First-principles data

At the r²SCAN+U level, SrLaCoO4 (Cmcm) (at 300 K) shows a wavenumber below which vibrational modes carry 50% of the heat current of 71 cm⁻¹ and a wavenumber below which vibrational modes carry 90% of the heat current of 291 cm⁻¹.
At the r2SCAN meta-GGA level, beta-Y2NCl3 (C2/m) (at 600 K) shows a κ-weighted median phonon group velocity for transport along the least conductive direction of 1.2 km/s and a κ-weighted median phonon lifetime for transport along the least conductive direction of 7.0 ps.
At the r²SCAN+rVV10 level, BaTeSe (Cc) (at 300 K) shows a cubic anharmonic force as a percentage of the harmonic force at classical thermal displacements of 26, a four-phonon scattering as a percentage of all scattering of heat-carrying phonons of 11 and a 100 × κC/(κP + κC) of 15.
At the r²SCAN+U level, CoTiO3 (R-3) shows a √⟨u²⟩ per Cartesian component for Co at 0 K of 0.040 angstrom, a √⟨u²⟩ per Cartesian component for Ti at 0 K of 0.039 angstrom and a √⟨u²⟩ per Cartesian component for O at 0 K of 0.053 angstrom.